DFT results

r²SCAN predicts that Sc9B4C3 (R-3m, no. 166) has a volume of 15.2 Å³ per atom.